- the reaction Al(CH3)3* → Al(CH3)2* + CH3* on Mo(111): harmonic transition-state theory on RPBE//rev-vdW-DF2 log10 of the forward rate constant in s⁻¹ (200 °C) 7.4, log10 of the forward rate constant in s⁻¹ (300 °C) 8.4, log10 of the forward rate constant in s⁻¹ (400 °C) 9.0, log10 of the backward rate constant in s⁻¹ (300 °C, per site at unit coverages) 8.2, log10 of the reaction probability per collision from the gas (300 °C) 0.0
- the reaction Ru(acac)* + H* → Ru* + Hacac* on Al-terminated RuAl(100), Hacac: acetylacetone (enol), acac: acetylacetonate: harmonic transition-state theory on RPBE//rev-vdW-DF2 (remark: the barrier may be far too high, as the path may not begin at the reactant's lowest pose; only an estimate, as no saddle converged) log10 of the forward rate constant in s⁻¹ (200 °C, per site at unit coverages) -4.2, log10 of the forward rate constant in s⁻¹ (300 °C, per site at unit coverages) -1.0, log10 of the forward rate constant in s⁻¹ (400 °C, per site at unit coverages) 1.2, log10 of the backward rate constant in s⁻¹ (300 °C, per site at unit coverages) 4.8
- *CH₂CHCHCH₂ → *CH₂CHCCH₂ + *H over Ir(111): harmonic transition-state theory on r2SCAN+rVV10//rev-vdW-DF2 (remark: the same calculation in rev-vdW-DF2 missed its lab check on barriers) log10 of the forward rate constant in s⁻¹ (200 °C) 12.0, log10 of the forward rate constant in s⁻¹ (300 °C) 12.2, log10 of the forward rate constant in s⁻¹ (400 °C) 12.3, log10 of the backward rate constant in s⁻¹ (300 °C, per site at unit coverages) 7.2, log10 of the reaction probability per collision from the gas (300 °C) 0.0
- reaction C2H2* → 2 CH* on N-terminated ε-TaN(10-11): harmonic transition-state theory on optB88-vdW//rev-vdW-DF2 (remark: the same calculation in rev-vdW-DF2 missed its lab check on barriers; a much lower path may exist) log10 of the forward rate constant in s⁻¹ (200 °C) -10.7, log10 of the forward rate constant in s⁻¹ (300 °C) -6.5, log10 of the forward rate constant in s⁻¹ (400 °C) -3.5, log10 of the backward rate constant in s⁻¹ (300 °C, per site at unit coverages) -11.4, log10 of the reaction probability per collision from the gas (300 °C) 0.0
- the reaction Ir(Cp)* + H* → Ir* + CpH* on Si-terminated IrSi(011) (axes b < a < c): harmonic transition-state theory on RPBE//rev-vdW-DF2 (remark: only an estimate, as no saddle converged) log10 of the forward rate constant in s⁻¹ (200 °C, per site at unit coverages) -19.1, log10 of the forward rate constant in s⁻¹ (300 °C, per site at unit coverages) -13.8, log10 of the forward rate constant in s⁻¹ (400 °C, per site at unit coverages) -10.0, log10 of the backward rate constant in s⁻¹ (300 °C, per site at unit coverages) 1.2
- Langmuir–Hinshelwood step cyclo[CCH₂CH₂CHCHCHCH₂CH](a) + O(a) → cyclo[CCCH₂CH₂CHCHCHCH₂](a) + OH(a) over Rh(211): harmonic transition-state theory on rev-vdW-DF2 (remark: this method missed its lab check on barriers) log10 of the forward rate constant in s⁻¹ (200 °C, per site at unit coverages) 4.4, log10 of the forward rate constant in s⁻¹ (300 °C, per site at unit coverages) 5.9, log10 of the forward rate constant in s⁻¹ (400 °C, per site at unit coverages) 7.0, log10 of the backward rate constant in s⁻¹ (300 °C, per site at unit coverages) -0.4
- surface decomposition of CH₃OH* to CH₃O* + H* on the Si termination of tetragonal-phase WSi₂(112): harmonic transition-state theory on r2SCAN+rVV10//rev-vdW-DF2 (remark: the same calculation in rev-vdW-DF2 missed its lab check on barriers) log10 of the forward rate constant in s⁻¹ (200 °C) 9.3, log10 of the forward rate constant in s⁻¹ (300 °C) 9.9, log10 of the forward rate constant in s⁻¹ (400 °C) 10.3, log10 of the backward rate constant in s⁻¹ (300 °C, per site at unit coverages) -4.0, log10 of the reaction probability per collision from the gas (300 °C) -0.1
- *CH₃CHO → *CH₃CO + *H over W(110): harmonic transition-state theory on optB88-vdW//rev-vdW-DF2 (remark: the same calculation in rev-vdW-DF2 missed its lab check on barriers) log10 of the forward rate constant in s⁻¹ (200 °C) 11.5, log10 of the forward rate constant in s⁻¹ (300 °C) 11.9, log10 of the forward rate constant in s⁻¹ (400 °C) 12.1, log10 of the backward rate constant in s⁻¹ (300 °C, per site at unit coverages) 5.0, log10 of the reaction probability per collision from the gas (300 °C) 0.0
- H₂O_ads + O_ads → 2 OH_ads on the (111) surface of copper: harmonic transition-state theory on optB88-vdW//rev-vdW-DF2 (remark: the same calculation in rev-vdW-DF2 missed its lab check on barriers; a lower minimum lies just before the saddle) log10 of the forward rate constant in s⁻¹ (200 °C, per site at unit coverages) 13.0, log10 of the forward rate constant in s⁻¹ (300 °C, per site at unit coverages) 12.9, log10 of the forward rate constant in s⁻¹ (400 °C, per site at unit coverages) 12.6
- the reaction SiF2I* → SiF2* + I* on Si-terminated tetragonal MoSi2(112): harmonic transition-state theory on optB88-vdW//rev-vdW-DF2 (remark: the same calculation in rev-vdW-DF2 missed its lab check on barriers; further bonds break past the saddle) log10 of the forward rate constant in s⁻¹ (200 °C) 5.2, log10 of the forward rate constant in s⁻¹ (300 °C) 6.5, log10 of the forward rate constant in s⁻¹ (400 °C) 7.3, log10 of the backward rate constant in s⁻¹ (300 °C, per site at unit coverages) 4.4
- surface decomposition of CFCCHC(CF₂)O* to CF₂CCHCCF* + O* on the Al termination of θ-CuAl₂(001): harmonic transition-state theory on RPBE//rev-vdW-DF2 log10 of the forward rate constant in s⁻¹ (200 °C) 2.6, log10 of the forward rate constant in s⁻¹ (300 °C) 4.6, log10 of the forward rate constant in s⁻¹ (400 °C) 6.0, log10 of the backward rate constant in s⁻¹ (300 °C, per site at unit coverages) -6.4
- surface reaction between Zn(C₂H₅)₂F* and RuF₄* giving Ru(C₂H₅)F₄* and Zn(C₂H₅)F* on ruthenium (0001): harmonic transition-state theory on rev-vdW-DF2 (remark: this method missed its lab check on barriers; only an estimate, as no saddle converged) log10 of the forward rate constant in s⁻¹ (200 °C, per site at unit coverages) 6.9, log10 of the forward rate constant in s⁻¹ (300 °C, per site at unit coverages) 7.9, log10 of the forward rate constant in s⁻¹ (400 °C, per site at unit coverages) 8.6, log10 of the backward rate constant in s⁻¹ (300 °C, per site at unit coverages) 3.8
- reaction SiN(C(CH3)(NCH(CH3)2))(CH(CH3)2)* → iPr-amd* + Si* on Si-terminated CoSi2(111), iPr-amd: N,N'-diisopropylacetamidinate: harmonic transition-state theory on RPBE//rev-vdW-DF2 (remark: a much lower path may exist) log10 of the forward rate constant in s⁻¹ (200 °C) -8.4, log10 of the forward rate constant in s⁻¹ (300 °C) -4.6, log10 of the forward rate constant in s⁻¹ (400 °C) -2.0, log10 of the backward rate constant in s⁻¹ (300 °C, per site at unit coverages) 5.2
- surface decomposition of CH₃OH* to CH₂OH* + H* on the Si termination of NbSi₂(101̄2): harmonic transition-state theory on optB88-vdW//rev-vdW-DF2 (remark: the same calculation in rev-vdW-DF2 missed its lab check on barriers) log10 of the forward rate constant in s⁻¹ (200 °C) 0.0, log10 of the forward rate constant in s⁻¹ (300 °C) 2.2, log10 of the forward rate constant in s⁻¹ (400 °C) 3.7, log10 of the backward rate constant in s⁻¹ (300 °C, per site at unit coverages) -0.5, log10 of the reaction probability per collision from the gas (300 °C) -9.0
- surface reaction TaCl₅_ads + Al_ads → TaCl₄_ads + AlCl_ads on Al-terminated Al₃Ta(110): harmonic transition-state theory on optB88-vdW//rev-vdW-DF2 (remark: the same calculation in rev-vdW-DF2 missed its lab check on barriers; a lower path, on which other bonds change too, may exist) log10 of the forward rate constant in s⁻¹ (200 °C, per site at unit coverages) 4.5, log10 of the forward rate constant in s⁻¹ (300 °C, per site at unit coverages) 6.0, log10 of the forward rate constant in s⁻¹ (400 °C, per site at unit coverages) 7.1
- PH(a) → H(a) + P(a) dissociation step on the Si-terminated NiSi₂(111) facet: harmonic transition-state theory on optB88-vdW//rev-vdW-DF2 (remark: the same calculation in rev-vdW-DF2 missed its lab check on barriers) log10 of the forward rate constant in s⁻¹ (200 °C) 11.8, log10 of the forward rate constant in s⁻¹ (300 °C) 12.0, log10 of the forward rate constant in s⁻¹ (400 °C) 12.2, log10 of the backward rate constant in s⁻¹ (300 °C, per site at unit coverages) 7.3
- reaction CH3C* → CH3* + C* on Si-terminated HfSi(210) (axes b < c < a): harmonic transition-state theory on optB88-vdW//rev-vdW-DF2 (remark: the same calculation in rev-vdW-DF2 missed its lab check on barriers) log10 of the forward rate constant in s⁻¹ (200 °C) -6.4, log10 of the forward rate constant in s⁻¹ (300 °C) -2.9, log10 of the forward rate constant in s⁻¹ (400 °C) -0.5
- Ti(NH₂)I₂(ads) → Ti(NH₂)I(ads) + I(ads) on TiN(100) with mixed N/Ti termination: harmonic transition-state theory on optB88-vdW//rev-vdW-DF2 (remark: the same calculation in rev-vdW-DF2 missed its lab check on barriers) log10 of the forward rate constant in s⁻¹ (200 °C) 7.0, log10 of the forward rate constant in s⁻¹ (300 °C) 8.0, log10 of the forward rate constant in s⁻¹ (400 °C) 8.6, log10 of the backward rate constant in s⁻¹ (300 °C, per site at unit coverages) 12.3
- reaction Ni(tmeda)Cl2* + Si* → Ni(tmeda)Cl* + SiCl* on Ni-terminated δ-Ni2Si(100) (axes b < a < c), tmeda: tetramethylethylenediamine: harmonic transition-state theory on r2SCAN+rVV10//rev-vdW-DF2 (remark: the same calculation in rev-vdW-DF2 missed its lab check on barriers; the surface itself rearranges) log10 of the forward rate constant in s⁻¹ (200 °C, per site at unit coverages) 7.3, log10 of the forward rate constant in s⁻¹ (300 °C, per site at unit coverages) 8.4, log10 of the forward rate constant in s⁻¹ (400 °C, per site at unit coverages) 9.1, log10 of the backward rate constant in s⁻¹ (300 °C, per site at unit coverages) -3.1
- step in which adsorbed AlH(CH₃)₂Br and adsorbed TiBr₃ react to give adsorbed Al(CH₃)₂Br and adsorbed TiHBr₃ on Al-terminated Al₃Ti(110): harmonic transition-state theory on optB88-vdW//rev-vdW-DF2 (remark: the same calculation in rev-vdW-DF2 missed its lab check on barriers; the program warned about an electronic state; the path may rise further; only an estimate, as no saddle converged; further bonds break past the saddle) log10 of the forward rate constant in s⁻¹ (200 °C, per site at unit coverages) 6.9, log10 of the forward rate constant in s⁻¹ (300 °C, per site at unit coverages) 7.9, log10 of the forward rate constant in s⁻¹ (400 °C, per site at unit coverages) 8.7
- the reaction SiBr3* → SiBr2* + Br* on Si-terminated C49-TiSi2(021) (axes a < c < b): harmonic transition-state theory on rev-vdW-DF2 (remark: this method missed its lab check on barriers; the saddle is mainly another motion than the bond's breaking) log10 of the forward rate constant in s⁻¹ (200 °C) 9.7, log10 of the forward rate constant in s⁻¹ (300 °C) 10.1, log10 of the forward rate constant in s⁻¹ (400 °C) 10.5, log10 of the backward rate constant in s⁻¹ (300 °C, per site at unit coverages) 3.6
- HCN(ads) → CH(ads) + N(ads) on CoAl(110) with mixed Al/Co termination: harmonic transition-state theory on optB88-vdW//rev-vdW-DF2 (remark: the same calculation in rev-vdW-DF2 missed its lab check on barriers) log10 of the forward rate constant in s⁻¹ (200 °C) -2.9, log10 of the forward rate constant in s⁻¹ (300 °C) -0.1, log10 of the forward rate constant in s⁻¹ (400 °C) 1.9, log10 of the backward rate constant in s⁻¹ (300 °C, per site at unit coverages) -0.4, log10 of the reaction probability per collision from the gas (300 °C) 0.0
- the reaction Hdmap* → dmap* + H* on Al/Ni-terminated NiAl(110), Hdmap: 1-dimethylamino-2-propanol, dmap: 1-dimethylamino-2-propoxide: harmonic transition-state theory on r2SCAN+rVV10//rev-vdW-DF2 (remark: the same calculation in rev-vdW-DF2 missed its lab check on barriers) log10 of the forward rate constant in s⁻¹ (200 °C) 10.3, log10 of the forward rate constant in s⁻¹ (300 °C) 10.6, log10 of the forward rate constant in s⁻¹ (400 °C) 10.8, log10 of the backward rate constant in s⁻¹ (300 °C, per site at unit coverages) 2.6, log10 of the reaction probability per collision from the gas (300 °C) 0.0
- *Mo(NH)(OH)Cl → *Mo(NH)Cl + *OH on β-Mo₂N(001) (Mo/N-terminated): harmonic transition-state theory on rev-vdW-DF2 (remark: this method missed its lab check on barriers) log10 of the forward rate constant in s⁻¹ (200 °C) 6.3, log10 of the forward rate constant in s⁻¹ (300 °C) 7.5, log10 of the forward rate constant in s⁻¹ (400 °C) 8.3, log10 of the backward rate constant in s⁻¹ (300 °C, per site at unit coverages) 9.3
- CH₂C(ads) → CHC(ads) + H(ads) on RhAl(110) with mixed Al/Rh termination: harmonic transition-state theory on optB88-vdW//rev-vdW-DF2 (remark: the same calculation in rev-vdW-DF2 missed its lab check on barriers) log10 of the forward rate constant in s⁻¹ (200 °C) 3.5, log10 of the forward rate constant in s⁻¹ (300 °C) 5.2, log10 of the forward rate constant in s⁻¹ (400 °C) 6.4, log10 of the backward rate constant in s⁻¹ (300 °C, per site at unit coverages) 4.0
- cyclo[CH₂CH₂CH₂CH₂CH₂CH₂]* → cyclo[CH₂CH₂CH₂CH₂CH₂CH]* + H* on Ni(111): harmonic transition-state theory on optB88-vdW//rev-vdW-DF2 (remark: the same calculation in rev-vdW-DF2 missed its lab check on barriers) log10 of the forward rate constant in s⁻¹ (200 °C) 4.7, log10 of the forward rate constant in s⁻¹ (300 °C) 6.1, log10 of the forward rate constant in s⁻¹ (400 °C) 7.0, log10 of the backward rate constant in s⁻¹ (300 °C, per site at unit coverages) 8.7, log10 of the reaction probability per collision from the gas (300 °C) -2.9
- reaction AlCpI* → Al(Cp)* + I* on Al-terminated γ-TiAl(110): harmonic transition-state theory on r2SCAN+rVV10//rev-vdW-DF2 (remark: the same calculation in rev-vdW-DF2 missed its lab check on barriers; the slab's lower magnetic state isn't used) log10 of the forward rate constant in s⁻¹ (200 °C) 11.4, log10 of the forward rate constant in s⁻¹ (300 °C) 11.6, log10 of the forward rate constant in s⁻¹ (400 °C) 11.7, log10 of the backward rate constant in s⁻¹ (300 °C, per site at unit coverages) 11.6